[DFT-r2SCAN] LiF (lithium fluoride) (P6₃mc, #186): calculated density = 2.18 g/cc, E_hull (compound itself excluded from the hull) = 39 meV/atom, atomisation energy per atom = 4.36 eV atom⁻¹ [experimental value: LiF (Fm-3m): density 2.638 g/cm³ (single crystal, 298 K), cohesive energy 854.33 kJ/mol (298 K)]